Calculated properties

Task: estimate the hybrid DFT (HSE06) result for the (10-11) surface of IrPt2Sn4 in R-3m (10.9 Å film).
Answer: work function Φ 4.32 eV

Q: What does DFT-PBEsol give for the (100) surface of FeCo5Zn2 in I4/mmm (3.9 Å film)?
A: The work function Φ is 4.60 eV.

Q: What does hybrid DFT (HSE06) give for hexagonal GaNiV (112̄0) in P6₃/mmc (6.2 Å thick film)?
A: The work function Φ is 5.12 eV.

Task: estimate the DFT (LDA) result for tetragonal AgHfNb (100) in P4/nmm (8.5 Å thick film).
Answer: work function Φ 3.97 eV

Q: What does r2SCAN+rVV10 give for monoclinic Cu₄Ni₃ (001) in C2/m (5.2 Å thick film)?
A: The work function Φ is 4.45 eV.

Q: What does DFT-PBEsol give for a thin (101)-oriented layer of CuIn₄Ni (film thickness ~7 Å, {111}-oriented with respect to the parent cubic axes, Al in place of the outermost In)?
A: The work function Φ is 4.04 eV.

Q: What does hybrid DFT (HSE06) give for the (100) surface of PtNi4Cu4 in I4/mmm (3.8 Å film) (remark: doubtful)?
A: The work function Φ is 4.27 eV.

Task: estimate the hybrid DFT (HSE06) result for a thin (001)-oriented layer of MgRhZn (thickness: approx. 14 Å, indexing: ordered cell).
Answer: work function Φ 3.76 eV

Task: estimate the vdW-DF-C09 result for the (110) surface of LiNbIrAl in F-43m (4.3 Å film).
Answer: work function Φ 3.54 eV

Q: What does DFT-PBEsol give for tetragonal CrZn₄ (110) in I4/m (4.2 Å thick film)?
A: The work function Φ is 4.09 eV.

Q: What does DFT (r2SCAN) give for hexagonal Bi₂GaHf₃Zr₃ (101̄0) in P6̄2m (6.6 Å thick film)?
A: The work function Φ is 3.74 eV.

Task: estimate the r2SCAN+SOC result for tetragonal MnTa₂ (001) in I4/mmm (4.8 Å thick film).
Answer: work function Φ 3.93 eV

Q: What does DFT (r2SCAN) give for the (001) surface of CaPd4P2 in P42/mnm (9.2 Å film)?
A: The work function Φ is 4.16 eV.

Task: estimate the DFT (r2SCAN) result for rhombohedral CoFe₄Mn₂ (112̄0) in R3m (3.6 Å thick film).
Answer: work function Φ 3.79 eV

Task: estimate the vdW-DF-C09 result for orthorhombic AgAu₂ (100) in Pnma (8.7 Å thick film) (remark: doubtful: the k-mesh, or the interpolation on it, may be too coarse).
Answer: work function Φ 4.67 eV

Task: estimate the rMS-RPBEl result for monoclinic Ag₈AuPt₂ (001) in C2/m (18.3 Å thick film).
Answer: work function Φ 4.26 eV

Task: estimate the hybrid DFT (HSE06) result for rhombohedral CGaHf₂ (112̄0) in R3̄m (4.9 Å thick film).
Answer: work function Φ 3.49 eV

Q: What does DFT (LDA) give for tetragonal Al₂BaSi₂ (101) in I4/mmm (16.0 Å thick film)?
A: The work function Φ is 4.09 eV.

Q: What does optB86b-vdW give for monoclinic As₂SbSe₆ (110) in C2/c (15.8 Å thick film)?
A: The work function Φ is 4.98 eV.

Q: What does DFT (r2SCAN) give for a thin (110)-oriented layer of TiV₂ (t ≈ 9 Å, outermost Ti atoms replaced with Sc)?
A: The work function Φ is 3.95 eV.

Q: What does DFT-PBEsol give for tetragonal AgCoZr₄ (101) in P4/mcc (8.3 Å thick film)?
A: The work function Φ is 3.59 eV.

Task: estimate the TASK result for tetragonal LaRhScSi₂ (100) in I4̄m2 (4.2 Å thick film).
Answer: work function Φ 1.91 eV

Task: estimate the DFT-PBEsol result for tetragonal AgRuScY (110) in P4mm (11.7 Å thick film).
Answer: work function Φ 3.64 eV

Task: estimate the hybrid DFT (HSE06) result for the (100) surface of ZrTi3Ge2 in I4mm (5.6 Å film).
Answer: work function Φ 3.72 eV

Q: What does DFT (r2SCAN) give for a (100) film of ZrPd2Cu (about 8 Å thick ({110} on the underlying tetragonal axes), with Au for the outermost Cu)?
A: The work function Φ is 4.28 eV.

Task: estimate the HSE12s result for a thin (101)-oriented layer of BaIn₃Sr₂ (film thickness ~8 Å, {310}-oriented with respect to the parent cubic axes, Al in place of the outermost In) (remark: doubtful).
Answer: work function Φ 2.90 eV

Task: estimate the AM05 result for tetragonal In₂Pt (101) in I4/mcm (8.5 Å thick film).
Answer: work function Φ 4.11 eV

Task: estimate the LDA+SOC result for orthorhombic C₂MoU (001) in Pnma (11.0 Å thick film).
Answer: work function Φ 5.02 eV

Q: What does DFT (r2SCAN) give for a thin (101̄0)-oriented layer of Ga₄MgSr (thickness: approx. 12 Å, indexing: ordered cell)?
A: The work function Φ is 4.25 eV.

Q: What does DFT (r2SCAN) give for rhombohedral iron (0001) in R3̄m (3.9 Å thick film)?
A: The work function Φ is 5.10 eV.
In the lab, Fe (Im-3m) shows a work function of 4.7 eV (approximate value, photoelectric).

Q: What does r2SCAN+D3(BJ)-ATM give for the (100) surface of NbSiC2 in Pmn21 (9.5 Å film)?
A: The work function Φ is 4.20 eV.

Task: estimate the hybrid DFT (HSE06) result for triclinic Bi₂HgSn₂ (100) in P1̄ (17.6 Å thick film).
Answer: work function Φ 4.10 eV